DFT results

Calculations on wolframite-type FeVO₄ (P2/c, No. 13) with SevenNet-l3i5 (machine-learned potential) (remark: without LO-TO splitting) yield a highest Γ-point phonon frequency of 753 cm⁻¹. With SevenNet-0 (machine-learned potential), we obtain for AuAlSe₂ (R3m, No. 160) (remark: without LO-TO splitting) a highest Γ-point phonon frequency of 334 cm⁻¹. Calculations on Na₂PuCl₆ (C2/m, No. 12) with PBEsol (remark: without LO-TO splitting) yield a highest Γ-point phonon frequency of 287 cm⁻¹. With PET-OMAD-S (machine-learned potential), we obtain for LaNa3S3 (R-3) (remark: without LO-TO splitting) a highest Γ-point phonon frequency of 262 cm⁻¹.